DFT results

formula, space group, system, functional, remark, result
Sb-doped wurtzite AlN with Sb on 25% of cation sites, -, "stress-free, one quasi-random Al36Sb12N48 cell", r²SCAN, the same calculation in r2SCAN+rVV10 missed its lab check, electromechanical coupling coefficient k_t² 0.0 %
Cl-terminated Si(001)-(2×1) under +3.0% biaxial strain, -, "reaction H(g) + Cl* → HCl(g) (abstraction by a radical) at a surface Si atom, 2.51 nm² cell", transition-state theory on HSE06-D3(BJ)//r2SCAN+rVV10, r2SCAN+rVV10 missed its lab check on barriers, log10 of the rate in s⁻¹ per unoccupied site for gas-phase reactant at 1 Torr crossing the barrier at 400 °C 3.4; log10 of the rate in s⁻¹ per unoccupied site for gas-phase reactant at 1 Torr crossing the barrier at 600 °C 4.0; log10 of the rate in s⁻¹ per unoccupied site for gas-phase reactant at 1 Torr crossing the barrier at 800 °C 4.4; log10 of the rate in s⁻¹ per unoccupied site for gas-phase reactant at 1 Torr crossing the barrier at 1000 °C 4.7
polar orthorhombic (Pca21) Hf0.5Zr0.5O2, -, "(101) film at -1% biaxial strain, one quasi-random Hf16Zr16O64 cell, single domain, axis 1 the long one and 3 along the polarization as counted from fluorite", LDA, not checked against measurements, "d33,eff of a clamped film along the film normal -3.86 pm/V"
amorphous TiO2 surface with an OH density of 4.1 nm⁻², -, "reaction O-[C3H9Si]* + HfCl4 → O-HfCl3* + [C3H9Si]Cl at a full inhibitor layer of (dimethylamino)trimethylsilane (bound by SiMe3(NMe2) + H* → SiC3H9* + C2H7N; 3.4 per nm²), less one molecule per cell,, 1.46 nm² cell, gas at 10 Pa", transition-state theory on ωB97M-V//r2SCAN+rVV10, not checked against measurements; one patch of a glass that a learned potential made; with estimated vibrations, "log10(net TOF / s⁻¹) at 150 °C, without competing reactions -9.3; log10(net TOF / s⁻¹) at 250 °C, without competing reactions -5.1; log10(net TOF / s⁻¹) at 350 °C, without competing reactions -2.1"
transition state of the gas-phase reaction Al(CH3CH(CH3)O)(CH3)2 + Si(NH2)(OSiH3)3 → Al(NHSi(OSiH3)3)(CH3CH(CH3)O)(CH3) + CH4, -, singlet path; second reactant: a molecular model of an amino group on oxide; surface modeled: silicon oxynitride, ωB97X-D3(BJ), -, breaking Al–C bond length 2.13 Å; Mayer bond order for the Al-C bond being cleaved 0.69; breaking H–N bond length 1.31 Å; Mayer bond order for the H-N bond being cleaved 0.34; d(Al–N) of the forming bond 1.92 Å; Mayer bond order of the forming Al-N bond 0.68
[Hf(OH)6]²⁻ + C2H5NO2 ⇌ [Hf(C2H4NO2)(OH)5]²⁻ + H2O in water, -, "ligand, in any protonation state: glycinate", PBE0-D3(BJ)/SMD//B3LYP-D4 with no outer waters, "not checked against measurements, and ωB97M-V/SMD's mean absolute error on binding constants is 8.1 log units", log10(Keq) at T = 25 °C 4.0
"Pca2₁ HfO2 with 3.12% Ba on cation sites, compensated by vacancies on 1.56% of O sites", -, "(001) film at 0% biaxial strain, one quasi-random Hf31BaO63 cell", GGA-PBEsol, not checked against measurements, unit-cell edge length a 5.249 Å; b 5.020 Å; c lattice parameter 5.069 Å
reactant complex of the gas-phase oxidative addition Ru(dmbd)(CO)2 + H2O → RuH(dmbd)(OH)(CO)2, -, "singlet; dmbd: 2,3-dimethylbutadiene", ωB97X-D3(BJ), -, "ΔS(298 K, 1 bar) relative to separated reactants -139.2 J/(mol K); Hirshfeld charge of the first reactant fragment -0.17 e"
α-cristobalite SiO2(101) surface with 4.9 single silanol groups per nm², -, "band of the antisymmetric In-C stretch of CH3 bonded to In (one mode per cell) at the reacting site after the step O-H* + InMe3 → O-InMe2* + CH4, 1.6 nm² cell", GGA-PBEsol, such values missed their lab check in r2SCAN+rVV10; the product may have lower forms, ν̃_harm 535 cm⁻¹
A15 Nb3Ga, Pm-3n, r2SCAN structure, r2SCAN + SOC + Boltzmann transport with a constant mean free path, not checked against measurements; the lattice has imaginary phonons at 295 K in one or more functionals, "three-axis average of the transverse orbital MR at a field-mean free path product of 100 T nm 2.7 %; three-axis average of the transverse orbital MR at a field-mean free path product of 1000 T nm 67 %; longitudinal orbital MR (three-axis average, field × mean free path = 100 T nm) 0.79 %; longitudinal orbital MR (three-axis average, field × mean free path = 1000 T nm) 9.8 %"
AlH2(hfac) adsorbed on Ru(0001), -, hfac: hexafluoroacetylacetonate, r2SCAN+rVV10//rev-vdW-DF2, "the same calculation in rev-vdW-DF2 missed its lab check on binding energies; some starts fell apart, so it may be short-lived", harmonic Gibbs free energy of adsorption at 10 Pa and 200 °C -3.08 eV; harmonic Gibbs free energy of adsorption at 10 Pa and 300 °C -2.77 eV; harmonic Gibbs free energy of adsorption at 10 Pa and 400 °C -2.46 eV
oxygen-deficient Al-doped rutile TiO2 (4 Ti-site Al and 2 O vacancies in 12 f.u.), -, "lowest arrangement found, stress-free, space group Pmma", DD-PBE0 on r2SCAN+rVV10 geometries, not checked against measurements, computed VBM–CBM gap 3.88 eV